Calculated properties

r2SCAN+rVV10 predicts that butanal adsorbed on Ru(0001), with a full layer of H in fcc hollows (not dissociated, surface concentration 0.99E14 cm-2) (remark: at best metastable, as a reacted form is lower in r2SCAN+rVV10) has a Bader charge on the adsorbate (net, positive for electron loss) of -0.03 e and a work function shift upon adsorption of -0.28 eV.
rev-vdW-DF2 predicts that *CCN → *C2 + *N on TaSi₂(10-12) (Si-terminated) (remark: this method missed its lab check; the surface itself rearranges) has a reaction barrier measured from the adsorbed reactant of 1.18 eV.
rev-vdW-DF2 predicts that the elementary step Al(CH₃)₂* + ScBr₃* → Al(CH₃)₂Br* + ScBr₂* on Al/Sc-terminated Al₃Sc(111) (remark: this method missed its lab check; the saddle is only one stage's, and another may be higher; a lower path, on which other bonds change too, may exist; DFT didn't follow the whole path) has an activation barrier from reactants adsorbed at infinite separation of 1.13 eV.
scalar-relativistic r2SCAN predicts that an isolated pair of neutral Ni and Au atoms (lowest electronic state found, relative to the separate atoms) (remark: not checked against measurements) has an energy relative to the separated atoms at R = 1.4 Å of 24.89 eV, an energy relative to the separated atoms at R = 1.5 Å of 14.80 eV, an energy relative to the separated atoms at R = 1.6 Å of 8.240 eV, an energy relative to the separated atoms at R = 1.8 Å of 1.261 eV, an energy relative to the separated atoms at R = 2 Å of -1.449 eV and an energy relative to the separated atoms at R = 2.2 Å of -2.362 eV.
r2SCAN ΔSCF gives the vacancy-hydrogen pair (V(Zn)–Hᵢ) in wurtzite ZnO (space group P6₃mc) (charge -1, atom: O with 1 H at 0.98 Å and 3 Zn at 2.03 to 2.04 Å, 1.0 Å from the defect) (remark: such values missed their lab check) an EB(O 1s) − EB(O 1s, perfect crystal) of 1.42 eV, an initial-state contribution to the O 1s core-level shift relative to the perfect crystal of 0.70 eV and a final-state contribution to the O 1s core-level shift relative to the perfect crystal of 0.72 eV.
ωB97X-D3(BJ) predicts that gaseous Ta(NEt)Cl3⁻ (doublet, anion of: trichloro(ethylimido)tantalum) has a lowest Hirshfeld spin population on a single Cl atom of 0.02 and a highest Hirshfeld atomic spin density on any Cl atom of 0.08.
LDA gives polar orthorhombic (Pca21) Hf0.5Zr0.5O2 with Ga on 6.25% of the cation sites and compensating vacancies on 1.56% of the O sites ((111) film at -1% biaxial strain, one quasi-random Hf15Zr15Ga2O63 cell, uniform polarization reversal with oxygen crossing the cation planes, through Pbcm) (remark: the same calculation in r2SCAN+rVV10 missed its lab check; real films switch at far lower fields) an intrinsic coercive field for forward switching, from the steepest slope of the energy path of 16.5 MV/cm and an Ec (intrinsic, max. path slope, backward) of 15.3 MV/cm.
LC-ωPBE-D3(BJ)/SMD//B3LYP-D4 with no outer waters and a literature proton hydration energy predicts that the acid dissociation [Ca(NH₃)(H₂O)₇]²⁺ ⇌ [Ca(NH₃)(OH)(H₂O)₄]⁺ + 2 H₂O + H⁺ in water (remark: the same calculation in ωB97M-V/SMD missed its lab check; the method's mean absolute error on like measurements is 4.1 log units) has a pKa (25 °C) of 14.3.
scalar-relativistic r2SCAN gives a pair of neutral Mn and W atoms in vacuum (lowest of the calculated electronic states) an energy of the next electron configuration found above the lowest at 1.4 Å separation of 0.37 eV, an energy of the next electron configuration found above the lowest at 1.5 Å separation of 0.25 eV, an energy of the next electron configuration found above the lowest at 1.6 Å separation of 0.19 eV, an energy of the next electron configuration found above the lowest at 1.8 Å separation of 0.46 eV and an energy of the next electron configuration found above the lowest at 2 Å separation of 0.45 eV.
r2SCAN gives an O atom (bonded to 4 In; 3.22 Å from the defect) at an O vacancy holding one H (charge +1; as H on metal; the missing O was bonded to 3 In; nearest metals In at 1.9 Å, In at 2.2 Å, In at 2.8 Å, In at 3.3 Å and In at 3.6 Å) in amorphous In-Ga-Zn-O (In:Ga:Zn = 10:1:1) (remark: such values missed their lab check; a learned potential made the glass) a ¹⁷O quadrupole coupling constant (C_Q) of -2.73 MHz and an electric field gradient asymmetry parameter of 0.23.
r2SCAN gives O vacancy in amorphous ZrO₂ stack with Pt(111) electrodes (within the amorphous ZrO₂ layer, d = 3.9 Å from the electrode's outermost plane, interface 1, 3 Zr neighbours, 9.9×10¹³ cm^-2) (remark: one site in one model; includes another atom's leaving its site) a number of electrons the electrode gains from the defect, from Bader analysis of 0.79 and a shortest Zr–Zr interatomic distance across the vacancy of 3.45 Å.
r2SCAN+rVV10 predicts that the reaction AcOH → OAc* + H* (by O-H scission, with further changes of bonds; AcOH = acetic acid) on bare C54-TiSi₂(001) slab (A = 1.57 nm² per cell) (remark: other bonds change too; the slab has a lower form) has a dTS(O–H) of the bond cleaved in the reaction of 1.35 Å, a lower limit on the imaginary-mode wavenumber at the TS of 1269 cm^-1 and a ZPE correction to the transition-state energy, relative to the separated reactants of -0.15 eV.
optB88-vdW//r2SCAN+rVV10 gives the reaction O-H* + RuO4 → O-RuO3(OH)* at a full inhibitor layer of trimethoxy(phenyl)silane (bound by SiPh(OMe)3 + H* → SiC8H11O2* + CH4O; 2.1 per nm²), less one molecule per cell, on amorphous SiO₂ with 4.1 OH per 100 Å² of surface (A = 1.45 nm² per cell) (remark: not checked against measurements; a lower path may exist; one patch of a glass that a learned potential made; the reference layer relaxed to a lower form; the slab has a lower form) an ETS relative to the separated reactants of 0.82 eV, an activation barrier relative to the adsorbed state of 1.50 eV and a ΔETS, inhibited minus uninhibited surface, each at its best site of 0.29 eV.
r2SCAN with HSE06 band edges gives Zn on Si's site in HfSiO4 (space group I41/amd) (in the growth that favours it most, with chemical potentials relative to the elements of -2.18 eV for Zn and -7.1 eV for Si) (remark: not checked against measurements) a formation energy at the VBM for charge state -2 of 8.18 eV and a formation energy (EF = Eg/2) of 0.94 eV.
binary-encounter-Bethe (BEB) theory on Hartree-Fock orbitals with an ωB97M-V threshold predicts that gaseous BMe2Cl (name: chlorodimethylborane) (remark: not checked against measurements) has a Maxwellian electron-impact ionization rate coefficient at Te = 2 eV of 1.5e-16 m³/s, a Maxwellian electron-impact ionization rate coefficient at Te = 3 eV of 1.5e-15 m³/s, a Maxwellian electron-impact ionization rate coefficient at Te = 5 eV of 1.2e-14 m³/s and a Maxwellian electron-impact ionization rate coefficient at Te = 10 eV of 6.9e-14 m³/s.
r2SCAN+rVV10//rev-vdW-DF2 predicts that the dissociation of adsorbed cyclo[C(CH₂CH₃)(SiCl₂)CHCHCHCH] into adsorbed EtCp and SiCl₂ on the Si-terminated (111) surface of CoSi₂ (remark: the same calculation in rev-vdW-DF2 missed its lab check) has a reaction barrier measured from the adsorbed reactant of 0.90 eV.